{"formula": "BeCr12GeO21", "sg": "No. 148", "xc": "r2SCAN+U", "highest magnetic moment on any atom [μB]": 2.38, "magnetic polarization J [T]": 0.00, "E(lowest non-FM order) − E(FM) [meV per magnetic atom]": -42}
{"formula": "Ag5Cl12Ni", "sg": "No. 2", "xc": "r2SCAN+U", "ρ [g/cm³]": 3.88, "energy relative to competing phases [meV atom⁻¹]": 22}
{"formula": "Ce2MoTcSi2", "sg": "P-4m2", "xc": "GGA-PBE", "E_f [eV per atom]": -0.44}
{"formula": "CrB-type YSi", "sg": "Cmcm", "measured": "density = 4.53 g/cm³ (X-ray)", "xc": "r²SCAN", "ρ [g/cm³]": 4.47, "energy relative to competing phases [meV atom⁻¹]": -77, "energy of cohesion [eV per atom]": 5.29, "Fermi-level density of states [per eV per atom]": 0.48}
{"formula": "NaSiO2(OH)", "sg": "P1", "xc": "a switching path (energies and Berry phases in r2SCAN+rVV10)", "ideal switching field [MV/cm]": 989.1}
{"formula": "CsHgLiS2", "sg": "No. 67", "xc": "r2SCAN+rVV10", "total magnetic moment per atom [μ_B/atom]": 0.00}
{"formula": "BiClO", "sg": "No. 130", "xc": "r2SCAN+rVV10", "total magnetic moment per atom [μ_B/atom]": 0.00}
{"formula": "MgN2Ti", "sg": "No. 166", "case": "ion: Mg, by: vacancy", "xc": "the learned potential PET-MAD (on structures that it relaxed and DFT didn't)", "vacancy-mediated Mg migration barrier (MLIP) [eV]": 2.40}
{"formula": "AgInSe4Sn", "sg": "No. 82", "xc": "r2SCAN+rVV10", "ρ [g/cm³]": 5.49, "energy relative to competing phases [meV atom⁻¹]": 16, "energy of cohesion [eV per atom]": 3.33}
{"formula": "Br2Eu3GeS4", "sg": "No. 157", "xc": "r2SCAN+rVV10", "ρ [g/cm³]": 4.71, "energy relative to competing phases [meV atom⁻¹]": 128, "energy of cohesion [eV per atom]": 4.36}
{"formula": "CsRbSe", "sg": "No. 216", "xc": "r2SCAN+rVV10", "E_f [eV per atom]": -1.27}
{"formula": "Ba2CuO2I2", "sg": "I4/mmm", "xc": "r²SCAN", "total magnetic moment per atom [μ_B/atom]": 0.00}